PBEsol predicts that the RuNi (11-20) surface (P3m1, trigonal) (6.6 Å thin film) has a density of states within about 0.2 eV of the Fermi level of 1.773 states/eV per atom.
HISS predicts that Sc3Te2Se2 (C2/m) has a density of states within about 0.2 eV of the Fermi level of 0.264 states/eV per atom.